DFT results

1. hexagonal V4ZnInC2 (P-6m2): r2SCAN occupation n_5p per In atom 2.3, DOS-weighted average of E − E_F over occupied In 5p states -3.90 eV, occupation n_2p per C atom 3.3, DOS-weighted average of E − E_F over occupied C 2p states -4.59 eV
2. orthorhombic AgMnTe2 (Ibam): HSE06 calculated band gap in one spin channel 2.07 eV